compound, symmetry, method, G [GPa], modulus of elasticity in tension [GPa]
orthorhombic Ba5N5Nb, "Pbcm, orthorhombic", DFT (r2SCAN), 23, 63